DFT results

HSE06 hybrid DFT run on O vacancy close to the Si(001)/SiO₂ interface, 0.1 Å into the Si from interface 1, total charge 0, reaction: Si-Si + HF → Si-F + H-Si (remark: one path at one site in one model; not checked against measurements) finished: initial-state energy relative to the isolated neutral site and gas-phase HF = -0.26 eV, relative energy of the transition state (zero: separated neutral site and HF gas molecule) = 1.34 eV, FS energy referenced to the separated reactants, neutral site and gas-phase HF = -0.67 eV
r2SCAN meta-GGA run on amorphous In₂O₃ (a-In₂O₃), O atom (bonded to 3 In; 3.23 Å from the defect) at an O vacancy (charge 0; the missing O was bonded to 3 In; nearest metals In at 1.9 Å, In at 2.0 Å, In at 2.3 Å, In at 2.5 Å and In at 3.4 Å) (remark: such values missed their lab check; a learned potential made the glass; it may ionize in a larger cell; includes a lasting rearrangement of the glass) finished: ¹⁷O C_Q = 4.00 MHz, electric field gradient asymmetry parameter = 0.59
DD-r2SCAN + one-dimensional multiphonon theory with HSE06 coupling run on GaAs, Tc-on-Ga substitution, net spin 1 μB at charge +1 and 0 μB at charge 0 (remark: other routes probably dominate; such values missed their lab check badly, and real capture can be far faster) finished: direct non-radiative multiphonon capture cross-section for holes at 300 K, defect initially in charge state 0 = 4.2e-18 cm²
r2SCAN meta-GGA run on amorphous In-Ga oxide (In:Ga = 1:1), O atom (bonded to 1 In and 2 Ga at 1.90 to 2.30 Å), defect-free, quenched sample 8 (remark: such values missed their lab check; a learned potential made the glass) finished: ¹⁷O C_Q = 5.17 MHz, electric field gradient asymmetry parameter = 0.49
transition-state theory on PBEsol with r2SCAN+rVV10's prefactor run on isolated Ni adatom on Al(111) under 1.5% biaxial tensile strain (remark: not checked against measurements; only a scale, as the barrier is under 3 kT) finished: hop frequency per pathway in the easiest direction at 250 °C = 2e+11 s⁻¹, hop frequency per pathway in the easiest direction at 400 °C = 3.7e+11 s⁻¹
r2SCAN meta-GGA run on Ge in Fd-3m, S substituting for Ge at the Lomer dislocation, Burgers vector 1/2⟨110⟩, line along ⟨110⟩, glide plane (001), core structure: 5/7 ring, one defect per 16.1 Å of line (remark: the crystal between the cell's cores is strongly sheared) finished: d_min(S–X) in bulk, X = any neighboring atom, charge state +2 = 2.53 Å, Löwdin charge of S in the bulk, charge state +2 = -0.06 e
DD-RSH-CAM run on rhombohedral BaTiO₃, point defect Ir_{Ti} finished: upper limit of the stable charge-state range = 4 e, lowest stable net charge = -1 e
TASK on r2SCAN geometries run on heavily Si-doped GaAlAs₂ (P-4m2) with 3.12% substitution on the As sublattice (6.8×10²⁰ cm⁻³), ordered alloy, periodic array of neutral dopants, at the undoped r2SCAN lattice, no spin-orbit coupling (remark: not checked against measurements) finished: band velocity at EF normalised to the undoped value after correction for band folding by the dopant array = 0.95, band-unfolding weight on the Fermi surface = 86 %, Si-derived fraction of the band at the Fermi level EF = 7.1 %, site-projected band weight at the Fermi surface (replaced atom, before doping) = 2.5 %